First-principles data

Compound & Case & Theory & Remark & Log10 of the equilibrium fractional coverage by the intact molecule, ignoring reactions (250 °C) \\
\hline
bare W(110) surface & trimethylaluminium adsorbed on a full inhibitor layer of aniline (bound by aniline → C6H6N* + ½ H2; 2.7 per nm²), less one molecule per cell,, 1.48 nm² cell, gas at 10 Pa & transition-state theory on rev-vdW-DF2//r2SCAN+rVV10 & not checked against measurements; with estimated vibrations & 0.0 \\
bare TiN(100) & Mo(CO)6 adsorbed on a full inhibitor layer of butanoic acid (bound by nPrCOOH → C4H7O2* + ½ H2; 5.6 per nm²), 1.78 nm² cell, gas at 10 Pa & transition-state theory on r2SCAN+rVV10 & not checked against measurements; with estimated vibrations & -8.8 \\